{"formula": "tetragonal Sn₁₃Nb", "sg": "P4/m", "xc": "DFT-r2SCAN", "remark": "the magnetic order is undecided", "magnetic moment [μB per atom]": 0.03}